DFT results

| Crystal | Space group | System | Method | Remark | Result |
|---|---|---|---|---|---|
| bare GaN (10-10) substrate | - | surface Ga atom (bonded to 3 N, and to Ru of the adsorbate; 0.3 Å above the adsorbate-free surface's top heavy atom) beside intact adsorbed RuCp2, θ = 1.01 nm⁻² | r2SCAN ΔSCF on r2SCAN+rVV10 geometries | its lab check passed, but had no case like this; partly dissociated, with a bond stretched by over 18%; its calibration, in a metal, may not carry over | Ga 2p3/2 core-level binding energy (CLBE, from the surface's pre-adsorption vacuum level, aligned to one measured peak) 1121.30 eV |
| α-cristobalite SiO2(101) with 4.9 single silanols per nm² | - | band of the Zr-Cl stretch of Cl bonded to Zr (one mode per cell) at the reacting site after the step Hf-O-H* + ZrCl4 → Hf-O-ZrCl3* + HCl (earlier: HfCl4 binds at O-H and loses Cl as HCl, then H2O replaces the grafted group's Cl with OH, releasing HCl (three times)), 1.6 nm² cell | PBEsol | such values missed their lab check in r2SCAN+rVV10; the product may have lower forms; less sure, as it couples to atoms that were held | ν̃_harm 300 cm-1 |
| cubic Rh | Fm-3m, no. 225 | (111) cleavage with Cd replacing Rh atoms at the fracture plane, Cd coverage 4.0 atoms nm⁻² or 1 per 4 primitive 1×1 cells, no net cell charge, cleavage through a 2.19 Å interlayer gap | RPBE on rescaled r2SCAN geometries | not checked against measurements; may be of another magnetic state | ideal work of separation to form two relaxed surfaces 2.92 J/m2 |
| 0.25 ML O(fcc)/Ir(111)-(2×2) | - | intact adsorbed SiMe2Cl2, θ = 0.98 nm⁻² | r2SCAN on r2SCAN+rVV10 geometries | at best metastable, as a reacted form is lower | Φ (with adsorbate) 5.10 eV |
| β-Si3N4(0001) (NH2: 6.0 nm⁻², NH: 6.0 nm⁻²) | - | etch step (*N)2(*NH)Sn(NH2) + HF(g) → (*N)2(*NH)SnF + NH3(g) (HF replacing NH2; Sn in place of the reacting Si atom), periodic slab with a lateral area of 1.50 nm² | r2SCAN+rVV10 | this method missed its lab check on barriers | forward barrier from the adsorbed state 0.27 eV; TS energy relative to isolated reactants -0.63 eV; ΔE‡_rev (from an intermediate) 0.34 eV |
| reaction Ru(cymene)(chd)* + O* → Ru(cyclo[CH2CHCHCHCHCH])(cymene)* + OH* on Ru(0001) precovered with 7.5 O per nm² | - | 1.59 nm² cell, chd: 1,3-cyclohexadiene, cymene: p-cymene | rev-vdW-DF2 | this method missed its lab check on clean surfaces' barriers; includes a transfer of charge that depends on the cell, and is probably overstated | ETS − EIS, with the reactants adsorbed separately as the initial state 0.55 eV |
| amorphous indium gallium zinc oxide with an atomic ratio of In:Ga:Zn = 2:3:1 | - | Ga atom (bonded to 5 O; 3.62 Å from the defect) at an O vacancy holding one H (charge -1; as H on metal; the missing O was bonded to 1 In, 1 Ga and 1 Zn; nearest metals In at 1.8 Å, Zn at 2.1 Å, Ga at 2.3 Å, In at 3.2 Å and In at 3.3 Å) | HSE06 on r2SCAN geometries | such values missed their lab check; a learned potential made the glass; it may ionize in a larger cell; metals trap two of the electrons, and in HSE06 such forms are almost never as stable as charge +1; includes a lasting rearrangement of the glass | ⁷¹Ga C_Q 22.9 MHz |
| baddeleyite-type HfO2 | - | (Al_{Hf}–Al_{Hf}) defect complex, charge -1, spin 1/2, about C1 symmetry, nucleus: Hf with 7 O at 2.02 to 2.32 Å, 2.18 Å from the atom with the most spin | DD-PBE0 on HSE06 geometries | this charge is never the stable one; the isotropic part lacks core polarization | Hf-177 isotropic HFCC -1.18 MHz; dipolar ¹⁷⁷Hf hyperfine coupling constant T (A∥ = a_iso + 2T) 1.39 MHz |
| selenium-doped 2H-MoTe2 (P63/mmc) at a doping level of 2.6×10²⁰ atoms/cm³ (1% Te-site substitution) | - | layered crystal in bulk form, neutral dopant superlattice, r2SCAN+rVV10 cell parameters of the undoped host, SOC excluded | r2SCAN on r2SCAN+rVV10 geometries | the same calculation in HSE06 missed its lab check | calculated Δ(EC − EV) on doping for the host-like band edges 0.001 eV |
| clean monoclinic ZrO2(001) slab | - | O atom (in C5H7O2; bonded to C, and to Zr of the surface; accepting an H bond from O) of reacted acetylacetone (enol) (split into C5H7O2 (on Zr) and H (on O)), θ = 0.93 nm⁻² | r2SCAN on r2SCAN+rVV10 geometries | the surface is metastable, as it has a lower form; other products may be lower | Bader effective charge of oxygen in the ground state -1.26 e; Bader atomic charge q(O) in the core-hole final state, hole charge counted -0.76 e; number of electrons gained by the adsorbate on core-hole formation from Bader analysis, which overestimates the charge transfer 0.20 |
| initially bare W(110), then modified (added H: 7.1 per nm²) | - | recoil ejection of H from the surface, kick along the outward normal to the H atom, which has 3 H-W bonds to the surface and is outermost, 0.85 nm² cell at 0 K | r2SCAN+rVV10 on r2SCAN geometries | the same calculation in r2SCAN missed its lab check on differences between elements' cohesive energies | frozen-geometry removal energy E_rem of neutral H 3.18 eV |
| H-covered Si(001)-2×1 | - | band of the bend of SiH bonded to B and two Si (mixed with the wag of BH2 bonded to two Si; the lower in wavenumber of 2 such; one mode per cell) at the reacting site after the step BH3(g) + H* → BH2* + H2(g) (at a surface Si atom), 2.4 nm² cell | rev-vdW-DF2 | not checked against measurements; other bonds also changed, which the equation doesn't show; the product may have lower forms | infrared intensity I⊥ (per cell, field perpendicular to the surface plane) 0.5 km/mol |
| the gas-phase protolysis SiF(CH3)2(N(CH3)2) + HF → SiF2(CH3)(N(CH3)2) + CH4 | - | - | transition-state theory with Eckart tunneling on PBE0-D3(BJ)//ωB97X-D3(BJ) | the same calculation in ωB97M-V missed its lab check on rates | log10(k∞/cm³ molecule⁻¹ s⁻¹) at 100 °C -29.8; log10(k∞/cm³ molecule⁻¹ s⁻¹) at 200 °C -26.4; log10(k∞/cm³ molecule⁻¹ s⁻¹) at 300 °C -24.1; log10(k∞/cm³ molecule⁻¹ s⁻¹) at 400 °C -22.5 |
| NH on the Al/Cu-terminated (101) facet of the θ phase of CuAl2 | - | - | optB88-vdW//rev-vdW-DF2 | the same calculation in rev-vdW-DF2 missed its lab check | formation energy ΔEf with respect to gaseous NH3 and H2 -0.80 eV |
| cubic SiC | F-43m, no. 216 | Mg substituting for Si at the C core of the Lomer edge dislocation, Burgers vector 1/2⟨110⟩, line along ⟨110⟩, glide plane (001), core structure: 5/7 ring, one defect per 12.3 Å of line | HSE06 on r2SCAN geometries | not checked against measurements; the crystal between the cell's cores is strongly sheared | lowest-formation-energy charge state in the dislocation core, EF at midgap -1 e; stable q (bulk site, EF − EV = Eg/2) -1 e; (-1/-2) transition level above the bulk valence band maximum for the defect at the dislocation core 1.16 eV; charge transition level ε(+1/0) in the bulk, relative to the VBM 0.48 eV; charge transition level ε(0/-1) in the bulk, relative to the VBM 0.80 eV; charge transition level ε(-1/-2) in the bulk, relative to the VBM 1.29 eV |
| amorphous indium gallium zinc oxide with an atomic ratio of In:Ga:Zn = 1:1:2 | - | Ga atom (neighbours O at 1.86, 1.90, 1.94, 2.05 and 2.07 Å; nearest metal Ga at 2.77 Å; 2.53 Å from the defect) at interstitial H (charge +1; as a hydroxyl; nearest metals Ga at 2.5 Å, In at 2.6 Å, In at 2.7 Å, Ga at 2.9 Å and Zn at 3.0 Å) | r2SCAN | such values missed their lab check; a learned potential made the glass | ⁷¹Ga C_Q 13.0 MHz; quadrupole asymmetry parameter η 0.73 |
| Ga2O3 (amorphous) | - | O atom (neighbours Ga at 1.85 Å (which has 5 O), Ga at 1.90 Å (5 O), Ga at 1.94 Å (4 O); 2.62 Å from the defect) at interstitial H (charge -1; as H on metal; nearest metals Ga at 1.7 Å, Ga at 1.8 Å, Ga at 2.6 Å, Ga at 2.9 Å and Ga at 3.2 Å) | r2SCAN | such values missed their lab check; a learned potential made the glass; usually not the lowest form at this charge | ¹⁷O quadrupole coupling C_Q (eQV_zz/h) 4.95 MHz; quadrupole asymmetry parameter η 0.65 |
| Zn2SnO4 | P4122 | Ni on Zn's site, on the 4a site with 6 O neighbours at a mean 2.13 Å | DD-RSH-CAM | this method missed its lab check on levels | emission bandwidth at 300 K for electron capture by a center of charge +1 0.67 eV |
| CdTe (F-43m) with I replacing 3.12% of the Te atoms (4.5×10²⁰ cm⁻³) | - | host at its undoped r2SCAN+rVV10 lattice constants, with regularly spaced neutral dopants | r2SCAN | not checked against measurements | difference in Fermi level depth in the conduction band (with SOC minus without, undoped host, rigid bands, equal electron count) 0.006 eV |
| clean (100) facet of the cubic polymorph of TaN (distorted structure) | - | N atom (in C12H30N4W; bonded to 2 C and W, and to Ta of the surface) of reacted W(NtBu)2(NMe2)2 (split into C10H24N3W (on N and Ta) and C2H6N (on Ta)), θ = 0.65 nm⁻² | RPBE ΔSCF on r2SCAN+rVV10 geometries | not checked against measurements; the thin slab distorts; the surface is metastable, as it has a lower form; the slab is probably too thin, so it may be 0.4 eV off; other products may be lower | core-level N 1s binding-energy shift (relative to N bonded to 2 C and W in gaseous W(NtBu)2(NMe2)2, after adding the adsorbate-free surface's work function) -1.33 eV |
| InF3(01-12) | - | ligand transfer F* + SiCl4 → Cl* + SiFCl3, which hands Cl to a top In atom (originally bonded to 6 F; already with 1 Cl in place of as many F), lateral cell area of 1.17 nm² | ωB97M-V//r2SCAN+rVV10 | r2SCAN+rVV10 missed its lab check on barriers; a lower path may exist; other bonds change too | Ea,rev (from the adsorbed products) 1.15 eV |
| P substituting for Al at the coincidence interface of Al3Sc(111) with Ti-terminated TiN(111) | - | one solute atom per 0.87 nm², matched at 1:4 surface cells, rotated by 0°, TiN strained by -3.4% and -3.4% | PBEsol | the same calculation in r2SCAN missed its lab check; an idealized interface, with no sites tried inside the TiN; the conductor would break within itself first | Rice-Wang change in work of separation per solute atom, solute on the Al3Sc fracture surface (negative if embrittling) -0.47 eV |
| ZrSiO4 | I41/amd | Al on Si's site, charge +1, spin 1, about C2 symmetry, nucleus: O with 1 Si at 1.63 Å and 2 Zr at 2.15 to 2.28 Å, 2.78 Å from the atom with the most spin, mean of 2 alike | HSE06 | a lower, rearranged state exists | smallest-magnitude principal value of the ¹⁷O hyperfine tensor 0.50 MHz; oxygen-17 hyperfine interaction tensor eigenvalue with the middle absolute value 0.55 MHz; ¹⁷O A-tensor eigenvalue of largest magnitude -6.40 MHz; A_iso^core(¹⁷O) 1.79 MHz |
| hydroxylated α-Al2O3(0001), with 15.3 bridging OH per nm², then modified (added HF: 0.7 per nm²) | - | recoil ejection of F from the surface, one trajectory with 9.583 eV imparted along the outward normal to F lying 3.22 Å below the uppermost atom and held to the surface by 2 F-Al bonds, 1.37 nm² surface cell at 0 K | r2SCAN molecular dynamics | - | F rise (t = 46.32 fs) 3.58 angstrom; F rise (t = 53.54 fs) 4.02 angstrom |